Computed values

We ran HSE06 on r2SCAN geometries on an O atom (bonded to 1 In and 3 Zn; 2.42 Å from the defect) at an O vacancy (charge +2; the missing O was bonded to 2 Ga and 1 Zn; nearest metals Ga at 1.6 Å, Zn at 1.9 Å, Zn at 2.5 Å, Ga at 2.8 Å and Zn at 3.1 Å) in amorphous InGaZnO4 (remark: such values missed their lab check; a learned potential made the glass; includes a lasting rearrangement of the glass) and found that its C_Q(¹⁷O) is -2.01 MHz.